Calculated properties

r²SCAN run on C₂NbZr (R3̄m, no. 166) finished: formation enthalpy = -0.84 eV per atom
HSE06+D3 run on HgAl2S4 (I-4) finished: formation enthalpy = -0.97 eV per atom